Computed values

compound; space group; system; method; remark; E_surf [J/m²]; lab value
(100) rock-salt titanium carbide surface; Fm-3m, cubic; -; GGA-PBEsol; -; 1.90; TiC (Fm-3m): mean surface energy = 1.19 J/m² (polycrystal)
(010) AlO8Sr4Ta surface; Cmmm, orthorhombic; -; r²SCAN; -; 0.79; -
(110) ammonium hexachloroplatinate surface; Fm-3m, cubic; -; r²SCAN+rVV10; perhaps lowered by a distortion; 0.23; -
(101) Ru2SiW surface; I4/mmm, tetragonal; -; r²SCAN; -; 1.41; -
(001) HgMgS2 surface; P-4m2, tetragonal; -; r²SCAN; -; 0.26; -
(001) Mg2O3Zn surface; Immm, orthorhombic; -; r²SCAN; -; 1.01; -
sarcopside-type Ni3(PO4)2; P21/c; (102) surface; r²SCAN+U+rVV10; -; 0.88; -
Sc4SnN3; P63/mmc; (10-11) surface; r²SCAN; -; 1.56; -
(110) PdZr2 surface; I4/mcm, tetragonal; -; r²SCAN+rVV10; -; 2.11; -
(3-1-21) Au7Ba12Ca surface; R-3, rhombohedral; -; r²SCAN; -; 0.37; -
(001) AsBeKO4 surface; I-4, tetragonal; -; r²SCAN; perhaps lowered by a distortion; 0.74; -
(311) columbite-type magnesium niobate surface; -; -; r²SCAN; -; 1.09; -
cubic BaSnO3; Pm-3m; (110) surface; r²SCAN; -; 1.44; -
CuSCN; P63mc; (21-30) surface; r²SCAN; -; 0.13; -
(013) AgGd2In3 surface; Pmm2, orthorhombic; -; r²SCAN; -; 1.04; -
TaW3; Immm; (114) surface; r²SCAN; -; 3.69; -
(001) Ba2CdTe3 surface; Pnma, orthorhombic; -; r²SCAN+rVV10; -; 0.44; -
(22-1) LiO8Ta3 surface; C2/c, monoclinic; -; r²SCAN; -; 1.02; -
Ba2TiSi2O8; P4bm; (101) surface; r²SCAN; may be polar; 1.22; -
(001) Ag2CdSeSiTe3 surface; Cm, monoclinic; -; r²SCAN; -; 0.23; -
spinel Y2CdS4; Fd-3m; (100) surface; r²SCAN; -; 0.67; -
(301) CuInMgTe3 surface; C222_1, orthorhombic; -; r²SCAN+rVV10; -; 0.52; -
TiReSi; P-62m; (11-21) surface; r²SCAN; -; 2.69; -
(10-12) Mg5Sr surface; P6_3/mmc, hexagonal; -; r²SCAN; -; 0.67; -
Pd3Al2; I4/mmm; (110) surface; r²SCAN; -; 1.44; -
(201) HfIr2 surface; Cmmm, orthorhombic; -; r²SCAN; -; 2.64; -
(02-21) In6Sn7 surface; R-3m, rhombohedral; -; RPBE; -; 0.22; -
(112) MnSi2Zr surface; Immm, orthorhombic; -; r²SCAN; -; 2.01; -
(113) Mg2Pd9W surface; P4/mmm, tetragonal; -; r²SCAN; -; 1.60; -
(001) Ag2GeHgTe4 surface; I-4, tetragonal; -; r²SCAN; -; 0.26; -
Rh2AuSn4; R-3m; (0001) surface; r²SCAN; -; 0.86; -
(102) RuTmZn surface; Pnma, orthorhombic; -; r²SCAN; -; 1.52; -